First-principles data

1. tetragonal Ho$_{8}$Al$_{4}$Ge$_{8}$H in #75, ISPIN = 1: r2SCAN heat of formation -0.76 eV atom⁻¹
2. tetragonal Na$_{2}$Y$_{2}$Hg$_{3}$ in #139: r2SCAN+rVV10 ⟨γ⟩_Wulff 0.49 J/m^2, relative area of the most exposed facet family in the Wulff construction 60 %, flatness of the equilibrium crystal shape 3.25, elongation of the equilibrium crystal habit 1, sphericity of the Wulff shape 0.74, energy of formation for a particle 5 nanometres in size -0.270 eV atom⁻¹